First-principles data

- Ho2Co12Si7 [P-6]: r2SCAN+DMFT at 600 K with a fixed double counting (remark: with mostly assumed scattering) electronic thermal conductivity κ_e in the paramagnetic state at 600 K from DMFT 6.6 W/mK
- Fe2TiGa [Fm-3m]: r2SCAN+DMFT at 600 K with a fixed double counting (remark: with mostly assumed scattering) electronic thermal conductivity κ_e in the paramagnetic state at 600 K from DMFT 15.4 W/mK
- tetragonal ReNi [P4/mmm]: r2SCAN+DMFT at 600 K with a fixed double counting (remark: with mostly assumed scattering) electronic thermal conductivity κ_e in the paramagnetic state at 600 K from DMFT 115.7 W/mK
- Ta6Co16Ge7 [Fm-3m]: r2SCAN+DMFT at 600 K with a fixed double counting (remark: with mostly assumed scattering) electronic thermal conductivity κ_e in the paramagnetic state at 600 K from DMFT 8.1 W/mK